According to HSE06, a (001)-oriented Ag2 Ba1 Cu1 O8 V2 surface (space group #2) (top layer half a layer of Cu, then O, O, Ag, O, V, O and Ba, from the bulk band edges) has an ionization potential (IP) of 6.68 eV.
According to r2SCAN with HSE06 band edges, the S self-interstitial in Dy1 P1 S4 (space group #142) (at the defect's most favorable μ limit) (remark: further charges may be stable) has a charge-state +2 formation energy (E_F at the VB maximum) of -0.39 eV, a charge-state +1 formation energy (E_F at the VB maximum) of 0.51 eV, a charge-state 0 formation energy (E_F at the VB maximum) of 1.34 eV and a charge-state -2 formation energy (E_F at the VB maximum) of 6.30 eV.
According to r2SCAN with HSE06 band edges, a missing O atom in Ruddlesden–Popper Sr₃Ti₂O₇ (space group #139) (2b lattice site, (x, y, z) = (0, 0, 0.5), growth limit where this defect forms most easily) (remark: further charges may be stable; Its formation energy is below zero at every Fermi level, so either the crystal takes up this defect in bulk, or a competing phase that would limit it isn't listed) has a formation energy (E_F = E_g/2) of -3.54 eV.
According to r2SCAN with HSE06 band edges, Ge1 Li1 Se2 (space group #2) (remark: only lower bounds) has an n-type doping limit below the CBM of 0.42 eV.
At the r²SCAN level, a (100)-oriented Co1 Hf2 Mn1 surface (space group #123) (top layer half a layer of Hf, then MnCo) shows a surface energy γ of 2.30 J m-2.
According to r2SCAN with HSE06 band edges, the Mg self-interstitial in Mg1 O6 P2 (space group #15) (remark: further charges may be stable) has a (0/2+) CTL above the VBM of 4.20 eV and a (0/2+) CTL below the CBM of 3.54 eV.
According to r²SCAN, a (110)-oriented B2 RuAl surface (space group #221) (top layer RuAl, then RuAl) has a vacuum work function of 4.77 eV.
At the r²SCAN level, the (100) surface of rock-salt HoSe (space group Fm-3m) (ending in HoSe over HoSe) shows a surface energy γ of 0.48 J m-2.